With harmonic transition-state theory on r2SCAN+rVV10//rev-vdW-DF2, we obtain for the dissociation of adsorbed Ta(HCl)NCl2 to adsorbed TaNCl2 and HCl on N-terminated ε-TaN(10-11) (remark: the same calculation in rev-vdW-DF2 missed its lab check on barriers; freeing the products takes more than this barrier; no saddle was found on the path; a reactant or product has no intact minimum) a log10(kf/s⁻¹) at 200 °C of 12.9, a log10(kf/s⁻¹) at 300 °C of 13.0 and a log10(kf/s⁻¹) at 400 °C of 13.1.
With LAK on r2SCAN geometries, we obtain for an O atom (bonded to 4 In at 2.05 to 2.42 Å) in amorphous form of In2O3 (no defects, quench #1) (remark: such values missed their lab check; a learned potential made the glass) a ¹⁷O QCC (C_Q) of 1.43 MHz.
Calculations on a Pt_Si center in β-Si3N4 (μ_tot(q = -2) = 0 μB, μ_tot(q = -3) = 1 μB) with HSE06 + one-dimensional multiphonon theory (remark: the spin is unsure; the repulsion is overstated; depends on where the coupling is taken; such values missed their lab check badly, and real capture can be far faster) yield a direct nonradiative multiphonon electron capture cross section at T = 300 K, initial charge state -2 of 6.8e-23 cm², a direct nonradiative multiphonon electron capture cross section at T = 150 K, initial charge state -2 of 1.5e-24 cm², a direct nonradiative multiphonon electron capture cross section at T = 450 K, initial charge state -2 of 5.1e-22 cm², an electron trapping coefficient at 300 K via direct multiphonon emission, trap charge state -2 prior to capture of 9.4e-16 cm³/s and a local Arrhenius activation energy of the electron-capture cross-section σn at about 300 K, trap charge -2 before capture of 0.13 eV.
With rev-vdW-DF2, we obtain for CH2CHCC adsorbed on the Mo(111) surface a minimum bond length from adsorbed-species carbon to surface molybdenum of 2.11 Å, a longest C-C bond length in the adsorbate of 1.47 Å and a r_max(C–H), adsorbate-internal bonds of 1.12 Å.